Simulation summary

With DFT-PBEsol, we obtain for ordered Cd0.4Hg0.4Zn0.2S (space group #160) a formation energy per atom of -0.48 eV per atom.
With MS1, we obtain for KAgAsCl6 (space group C2) (remark: doubtful: it includes the strain energy of another functional's geometry) a formation energy per atom of -0.87 eV per atom.
Calculations on Sn2HfTe6 (space group C2/m) with DFT-HSE06 (remark: doubtful: it includes the strain energy of another functional's geometry) yield a formation energy per atom of -0.33 eV per atom.
With DFT-r2SCAN, we obtain for Hg2Zn3S2Te3 (space group Imm2) a formation energy per atom of -0.47 eV per atom.
Calculations on ordered Mg0.5Cd0.5AgScTe3 (space group #1) with DFT-PBEsol yield a formation energy per atom of -0.58 eV per atom.
Calculations on InGa2BSb4 (space group #160) with MACE-MPA-0 (machine-learned potential) yield a formation energy per atom of 0.13 eV per atom.
With r²SCAN+D3(BJ), we obtain for CaCdSi (space group #129) a formation energy per atom of -0.38 eV per atom.
Calculations on rubidium iodate (space group #160) with r²SCAN+D4 yield a formation energy per atom of -1.11 eV per atom.
Calculations on ordered Ta0.5Nb0.5PtS3Se (space group #8) with rVV10 yield a formation energy per atom of -0.67 eV per atom.
Calculations on Cd3Zn3S5Se (space group #156) with DFT (LDA) (remark: doubtful: it includes the strain energy of another functional's geometry) yield a formation energy per atom of -0.72 eV per atom.
Calculations on BeCdZn2Te4 (space group #160) with SevenNet-0 (machine-learned potential) yield a formation energy per atom of -0.42 eV per atom.
Calculations on cadmium silicon diphosphide chalcopyrite with DFT-PBEsol yield a formation energy per atom of -0.20 eV per atom. In the lab, it shows a formation enthalpy of -108.8 kJ/mol.